Task: estimate the hybrid DFT (HSE06) result for Sb substituting for Sn in Si2GeSn (P-4m2) (1 in 8).
Answer: calculated maximum gap around the Fermi energy 0.752 eV and calculated highest occupied to lowest unoccupied eigenvalue gap 0.000 eV